InAu₂ (I4/mcm, No. 140), (101)-oriented surface, 13.6 Å film by GAM (remark: doubtful) → near-Fermi-level density of states (DOS, window half-width ≈ 0.2 eV) 0.336 states/eV per atom
SnZnY₂ (P2₁/m, No. 11), (010)-oriented surface, 6.3 Å film by HSE → near-Fermi-level density of states (DOS, window half-width ≈ 0.2 eV) 0.681 states/eV per atom
AuPdLaCa, (110) film, about 10 Å thick, with Ag for the outermost Au by r²SCAN → near-Fermi-level density of states (DOS, window half-width ≈ 0.2 eV) 0.789 states/eV per atom
uranium borocarbide (Cmcm, No. 63), (100)-oriented surface, 9.0 Å film by PBEsol+SOC → near-Fermi-level density of states (DOS, window half-width ≈ 0.2 eV) 1.564 states/eV per atom
NiPS (P2₁/c, No. 14), (010)-oriented surface, 5.5 Å film by SOGGA → near-Fermi-level density of states (DOS, window half-width ≈ 0.2 eV) 0.831 states/eV per atom
CrHf₂Si₂ (P4/mbm, No. 127), (100)-oriented surface, 16.0 Å film by HSE → near-Fermi-level density of states (DOS, window half-width ≈ 0.2 eV) 0.367 states/eV per atom, spin polarization near E_F -19.34 %, max. atomic spin moment m_s 3.408 μB
PtRu (R3̄m, No. 166) by r2SCAN+SOC → near-Fermi-level density of states (DOS, window half-width ≈ 0.2 eV) 0.928 states/eV per atom, average electron speed at the Fermi level 5.205 10⁵ m/s
NiTi (Pnma) by LDA → near-Fermi-level density of states (DOS, window half-width ≈ 0.2 eV) 1.025 states/eV per atom
W₅Ta₂ (R3̄m, No. 166), (0001)-oriented surface, 19.3 Å film by r²SCAN → near-Fermi-level density of states (DOS, window half-width ≈ 0.2 eV) 0.579 states/eV per atom
VTi₂WC₄, (11-20) film, about 8 Å thick, with Hf for the outermost Ti by LDA → near-Fermi-level density of states (DOS, window half-width ≈ 0.2 eV) 0.370 states/eV per atom
Hf5RhSb2 (I4/mcm), (101) surface, 4.9 Å film by HSE → near-Fermi-level density of states (DOS, window half-width ≈ 0.2 eV) 0.636 states/eV per atom
TaHfVC₃ (I4mm, No. 107) by r2SCAN+rVV10 → near-Fermi-level density of states (DOS, window half-width ≈ 0.2 eV) 0.468 states/eV per atom
PdCo₃Fe₄ (I4₁/amd, No. 141), (110)-oriented surface, 4.1 Å film by r²SCAN → near-Fermi-level density of states (DOS, window half-width ≈ 0.2 eV) 0.623 states/eV per atom, spin polarization near E_F -57.70 %, max. atomic spin moment m_s 3.242 μB
RuTaHf₂ (P4/mmm, No. 123), (110)-oriented surface, 11.3 Å film by rVV10 → near-Fermi-level density of states (DOS, window half-width ≈ 0.2 eV) 0.942 states/eV per atom
Ni₂RhSc₃ (P4/mmm, No. 123) by HSE → near-Fermi-level density of states (DOS, window half-width ≈ 0.2 eV) 0.412 states/eV per atom
CuP₄ (P2₁/c, No. 14) by HISS → near-Fermi-level density of states (DOS, window half-width ≈ 0.2 eV) 0.224 states/eV per atom
Pt₂MnZr (I4̄m2, No. 119) by HSE → near-Fermi-level density of states (DOS, window half-width ≈ 0.2 eV) 0.265 states/eV per atom, spin polarization near E_F -5.41 %, max. atomic spin moment m_s 4.197 μB
Al₂La₈Ge (C2/m, No. 12), (010)-oriented surface, 7.8 Å film by HSE → near-Fermi-level density of states (DOS, window half-width ≈ 0.2 eV) 0.862 states/eV per atom
GaCuHf₂ (Fm3̄m, No. 225) by GGA-PBEsol → near-Fermi-level density of states (DOS, window half-width ≈ 0.2 eV) 0.321 states/eV per atom, average electron speed at the Fermi level 3.217 10⁵ m/s
Ir₂RuW₃ (P4/mmm, No. 123), (110)-oriented surface, 7.8 Å film by HSE → near-Fermi-level density of states (DOS, window half-width ≈ 0.2 eV) 0.740 states/eV per atom
MoV (Pmmn, No. 59) by LDA → near-Fermi-level density of states (DOS, window half-width ≈ 0.2 eV) 0.820 states/eV per atom
Co₂CaP₂ (P4/nmm, No. 129), (100)-oriented surface, 3.8 Å film by GGA-PBEsol → near-Fermi-level density of states (DOS, window half-width ≈ 0.2 eV) 0.823 states/eV per atom, spin polarization near E_F -35.92 %, max. atomic spin moment m_s 0.965 μB
Bi₂Ag₂Sr (P4/nmm, No. 129), (100)-oriented surface, 9.5 Å film by SG4 → near-Fermi-level density of states (DOS, window half-width ≈ 0.2 eV) 0.389 states/eV per atom
Hf₂PSe₂ (R3̄m, No. 166) by optB86b-vdW → near-Fermi-level density of states (DOS, window half-width ≈ 0.2 eV) 0.300 states/eV per atom
HfCoGe (Pnma), (100) surface, 16.0 Å film by LDA → near-Fermi-level density of states (DOS, window half-width ≈ 0.2 eV) 0.730 states/eV per atom
Ti5Te4 (I4/m) by r2SCAN+SOC → near-Fermi-level density of states (DOS, window half-width ≈ 0.2 eV) 0.724 states/eV per atom
CoPt2 (I4/mmm) by GGA-PBEsol → near-Fermi-level density of states (DOS, window half-width ≈ 0.2 eV) 0.902 states/eV per atom, average electron speed at the Fermi level 4.470 10⁵ m/s, spin polarization near E_F -46.33 %, max. atomic spin moment m_s 1.975 μB
CuIr (C2/m, No. 12), (100)-oriented surface, 4.3 Å film by HSE (remark: doubtful: the average over energy may be far from the value at the Fermi level itself, and can even change the other way) → near-Fermi-level density of states (DOS, window half-width ≈ 0.2 eV) 0.766 states/eV per atom
Y4Ga2N, (001) film, about 15 Å thick (on the ordered crystal's own axes) by WC → near-Fermi-level density of states (DOS, window half-width ≈ 0.2 eV) 0.507 states/eV per atom
PdTa₂ (P4/nmm, No. 129), (001)-oriented surface, 9.3 Å film by rVV10 → near-Fermi-level density of states (DOS, window half-width ≈ 0.2 eV) 1.222 states/eV per atom
Mo₂TaCN₂ (P6̄m2, No. 187), (112̄0)-oriented surface, 7.2 Å film by HSE → near-Fermi-level density of states (DOS, window half-width ≈ 0.2 eV) 0.368 states/eV per atom
L12 ZrAl3 (Pm-3m), (111) surface, 7.1 Å film by r²SCAN → near-Fermi-level density of states (DOS, window half-width ≈ 0.2 eV) 0.447 states/eV per atom